Computed values

Si(100)-(2×1):H with one H bonded to each Si of every dimer, band of the antisymmetric C-H stretch of CH3 bonded to N (the lower in wavenumber of 2 such; 5 modes per cell) at the reacting site after the step Si-H* + HfCp(NMe2)3 → Si-Hf(C5H5)(NMe2)2* + HNMe2, cell area 1.2 nm² by r2SCAN+rVV10 (remark: the product may have lower forms) → mean length of the stretching bonds 1.101 Å, Cartesian force constant between the bond's two atoms (along the bond) 27.6 eV/Å²
α-cristobalite SiO2(101) with 4.9 single silanols per nm², band of the Si-H stretch of SiH3 bonded to O (the lower in wavenumber of 2 such; one mode per cell) at the reacting site before the step O-SiH3* + H2O → O-SiH2(OH)* + H2 (earlier: SiH3(NiPr2) binds at O-H and loses NiPr2 as HNiPr2), 1.6 nm² cell by r2SCAN+rVV10 → mean length of the stretching bonds 1.486 Å, Cartesian force constant between the bond's two atoms (along the bond) 16.2 eV/Å²
β-Si₃N₄(0001) with 6.0 NH₂/nm² and 6.0 NH/nm², band of the N-H stretch of hydrogen-bonded NH2 bonded to two Si (the lower in wavenumber of 2 such; one mode per cell) at the reacting site before the step N-MoF5* + N2H4 → N-MoF4(NHNH2)* + HF (earlier: MoF6 binds at N-H and loses F as HF; one surface proton had also moved), cell area 1.5 nm² by rev-vdW-DF2 → mean length of the stretching bonds 1.062 Å
hydroxylated m-HfO₂(1̄11) surface (OH coverage: 2.3 nm⁻² terminal, 2.3 nm⁻² bridging), band of the C-H stretch of CH bonded to two C (5 modes per cell) at the reacting site after the step OH* + aniline → NHPh* + H2O, cell area 1.3 nm² by r2SCAN+rVV10 (remark: the product may have lower forms) → mean length of the stretching bonds 1.086 Å, Cartesian force constant between the bond's two atoms (along the bond) 32.0 eV/Å²